Calculated properties

With DFT-r2SCAN, we obtain for Nd3CuSiS7 (P63) a shear modulus of 38 GPa and a Young's modulus of 97 GPa.
With r²SCAN+U, we obtain for Sr$_{7}$CrTa$_{4}$V$_{4}$O$_{24}$ (Pc) a shear modulus of 92 GPa and a Young's modulus of 232 GPa.
Calculations on RbIrGa$_{4}$Ge$_{2}$ (P4/mmm) with DFT-r2SCAN yield a shear modulus of 18 GPa and a Young's modulus of 49 GPa.
With r²SCAN+rVV10, we obtain for Sc$_{5}$GeTa$_{18}$S$_{36}$ (P312) a shear modulus of 67 GPa and a Young's modulus of 164 GPa.
With r²SCAN+rVV10, we obtain for CuAl$_{2}$SbTe$_{2}$ (I$\bar{4}$m2) a shear modulus of 28 GPa and a Young's modulus of 73 GPa.
With r²SCAN+rVV10, we obtain for AgCdAlTe3 (Cm) a shear modulus of 15 GPa and a Young's modulus of 40 GPa.
With DFT-r2SCAN, we obtain for Mo$_{6}$Os$_{7}$Ir$_{2}$N$_{3}$ (Pmm2) a shear modulus of 220 GPa and a Young's modulus of 551 GPa.
Calculations on Pt4Al (P4/m) with DFT-PBEsol yield a shear modulus of 87 GPa and a Young's modulus of 235 GPa.
With DFT-r2SCAN, we obtain for CoPtP (Pmn2$_{1}$) a shear modulus of 70 GPa and a Young's modulus of 186 GPa.
With DFT-r2SCAN, we obtain for Sr$_{2}$BeMnO$_{5}$ (Imma) a shear modulus of 91 GPa and a Young's modulus of 227 GPa.
Calculations on Be$_{2}$SiC$_{2}$ (P$\bar{4}$m2) with DFT-r2SCAN yield a shear modulus of 223 GPa and a Young's modulus of 497 GPa.
With DFT-r2SCAN, we obtain for NaLi5Cu3Sn3 (P3m1) a shear modulus of 28 GPa and a Young's modulus of 69 GPa.